[r2SCAN meta-GGA] LaTlSe2 (space group R-3m), neutral Se vacancy (VSe), under selenium-rich conditions: ΔE_f = 4.42 eV
[r2SCAN meta-GGA] TaTi2CsS6 (space group P63/mcm), (11-24) slab: work function = 4.19 eV
[r2SCAN+D4] C16H17O2N (space group P21), (0 1 1) slab: γ_surf = 0.10 J m⁻²
[HSE06 hybrid DFT] Ga3InTe4 (space group P3m1): calculated E_gap = 0.88 eV
[r2SCAN meta-GGA] VP2O7 (space group P-1): modulus of rigidity (G) = 40 GPa, Young's modulus = 92 GPa
[r2SCAN meta-GGA] Zr12Sc6K5O12N12 (space group C2/m): crystal density = 5.14 g/cm^3, cohesive energy E_c = 6.50 eV atom⁻¹, DOS at the Fermi level = 0.108 per eV per atom
[r2SCAN, harmonic] AlPmO3 (space group Pnma): lowest Γ-point optical phonon frequency (r2SCAN, negative if imaginary) = 60 cm-1, r2SCAN frequency of the highest-lying Γ phonon before the LO-TO correction = 768 cm-1, lowest phonon frequency at cell-doubling wave vectors from r2SCAN (negative values denote imaginary modes) = 55 cm-1, frequency of the most unstable phonon mode from r2SCAN (negative, or 0 if all modes are stable) = 0 cm-1, upper limit of the r2SCAN phonon spectrum = 768 cm-1, centre of gravity of the r²SCAN vibrational density of states = 390 cm-1
[r2SCAN meta-GGA] Zr26N27 (space group Fm-3m): crystal density = 7.05 g/cm^3, signed distance to the hull of all other phases (positive above) = 8 meV/atom, cohesive energy E_c = 7.16 eV atom⁻¹, DOS at the Fermi level = 0.27 per eV per atom
[RPA, on RPBE's structures] L12 titanium trialuminide, (1 1 1) slab, sites: 1: E_ads(H) from the RPA = -0.15 eV, E_ads(N) from the RPA = -0.97 eV, RPA adsorption energy difference ΔE_H* − ΔE_N* = 0.83 eV
[r2SCAN+U ΔSCF, scaled to measurement] BaCaSi4O10 (space group P4/ncc) (remark: in a strongly distorted host): predicted lowest Ce³⁺ 4f → 5d excitation energy = 4.01 eV
[r2SCAN meta-GGA] Mg2Sr2Li2SiTeSe2 (space group P-3m1): calculated E_gap = 0.88 eV
[r2SCAN+rVV10] NaTa(BO3)2 (space group R-3): magnetization M = 0.00 μ_B/atom
[the study of adsorption in HSE06 (starting from r2SCAN's structures)] 3R-ZrCl2 (space group R3m), (11-20) surface, slab: large: hybrid-DFT (HSE06) adsorption energy for *H = -0.86 eV
[HSE06 hybrid DFT] boron oxide (space group P-6): calculated E_gap = 7.60 eV; vs lab value: B2O3 (phase not stated): band gap 9.0 eV
[r2SCAN meta-GGA] V4Al2O13 (space group P-1): modulus of rigidity (G) = 46 GPa, Young's modulus = 112 GPa
[r2SCAN meta-GGA] Ru4Ti3Si (space group Im-3m): crystal density = 8.66 g/cm^3, signed distance to the hull of all other phases (positive above) = 19 meV/atom, cohesive energy E_c = 6.37 eV atom⁻¹, DOS at the Fermi level = 0.11 per eV per atom
[r2SCAN meta-GGA] Ni6B5 (space group Cmcm): magnetization M = 0.00 μ_B/atom
[r2SCAN meta-GGA] SnPbP2S6 (space group P21): calculated E_gap = 2.21 eV
[r2SCAN meta-GGA] Cu3Ni5W (space group Amm2): crystal density = 10.92 g/cm^3, signed distance to the hull of all other phases (positive above) = 27 meV/atom, cohesive energy E_c = 4.78 eV atom⁻¹, DOS at the Fermi level = 0.53 per eV per atom
[r2SCAN meta-GGA] Au6Ta12N5 (space group C2/m), treated as non-magnetic: crystal density = 16.62 g/cm^3, cohesive energy E_c = 6.70 eV atom⁻¹, DOS at the Fermi level = 0.433 per eV per atom
[r2SCAN meta-GGA] Ni2La (space group P6/mmm): modulus of rigidity (G) = 27 GPa, Young's modulus = 75 GPa
[HSE06 hybrid DFT] BeMgLaPN4 (space group P1): formation energy per atom = -1.12 eV atom⁻¹
[r2SCAN for the defects, against the other code's G0W0 band edges] wurtzite beryllium selenide: p-type pinning energy E_pin(p) − E_VBM(G₀W₀) = -0.13 eV, n-type pinning energy below the G0W0 conduction band minimum = 1.11 eV
[r2SCAN+DMFT at 600 K with a fixed double counting] Ga3Mn (space group P42/mnm), double counting: fixed, kelvin: 600: magnetic-ion share of the DMFT DOS at the gap edge where that share is smaller (0 if gapless or if a wide band sets the gap) = 0.00 %